Simulation summary

We ran DFT-r2SCAN on a neutral native Sr interstitial (Sr_i) in SrZr2Pt2 intermetallic in I4/mmm, no. 139 (25-atom supercell) (remark: doubtful: the average over energy may be far from the value at the Fermi level itself, and can even change the other way) and found that its electronic density of states near the Fermi level (within about 0.4 eV) is 0.560 states/eV per atom.
We ran DFT (LDA) on a neutral vacancy on the Ni sublattice (V_Ni) in YNiCu intermetallic in Pmma, no. 51 (24-atom supercell) and found that its electronic density of states near the Fermi level (within about 0.4 eV) is 0.650 states/eV per atom.
We ran DFT-HSE06 on TiTa3Mo4 intermetallic in P4/mmm, no. 123 and found that its electronic density of states near the Fermi level (within about 0.4 eV) is 0.871 states/eV per atom.
We ran DFT-PBEsol on a neutral native In interstitial (In_i) in indium telluride (In7Te) in Fm-3m, no. 225 (32-atom supercell) and found that its electronic density of states near the Fermi level (within about 0.4 eV) is 0.435 states/eV per atom.
We ran HISS on Mg substituting for Ge in A15 Mo3Ge in Pm-3n (1 in 8) and found that its electronic density of states near the Fermi level (within about 0.4 eV) is 0.380 states/eV per atom.
We ran SOGGA on In at the Mo position (In_Mo) in A15 Mo3Si (1-in-24 replacement) and found that its electronic density of states near the Fermi level (within about 0.4 eV) is 0.521 states/eV per atom.
We ran DFT-HSE06 on Hf4Mn2Fe3Co3 in P-1 and found that its electronic density of states near the Fermi level (within about 0.4 eV) is 0.330 states/eV per atom, its spin polarization near EF is 14.32 % and its maximum site-projected spin moment is 3.213 μB.
We ran DFT-r2SCAN on W substituting for Ta (site 3 of 3) in Ta3Nb5C6Si2 in P3m1 (16.7% W) and found that its electronic density of states near the Fermi level (within about 0.4 eV) is 0.383 states/eV per atom.